With r²SCAN, we obtain for tetragonal InZnAu2 (No. 99) a calculated band gap with spin-orbit coupling of 0.00 eV.

Calculations on rhombohedral ZnCuIrBa (No. 160) with r²SCAN yield a calculated band gap with spin-orbit coupling of 0.00 eV.